First-principles data

With transition-state theory on optB88-vdW//r2SCAN+rVV10, we obtain for the reaction [C2H2N3]* + MoO2Cl2 → Cl* + [C2H2N3]MoO2Cl at a full inhibitor layer of 1,2,4-triazole (bound by triazole + OH* → C2H2N3* + H2O; 3.4 per nm²) on OH-terminated amorphous SiO₂ (4.1 OH nm⁻²) (10 Pa gas pressure, 1.45 nm² cell) (remark: not checked against measurements; from a constrained structure, not a true saddle; one patch of a glass that a learned potential made; the slab has a lower form; with estimated vibrations) a log10 of the net turnover frequency in s⁻¹ at 250 °C, neglecting competing reactions of -7.3, a log10 of the net turnover frequency in s⁻¹ at 400 °C, neglecting competing reactions of -5.8 and a log10 of the net turnover frequency in s⁻¹ at 550 °C, neglecting competing reactions of -4.7.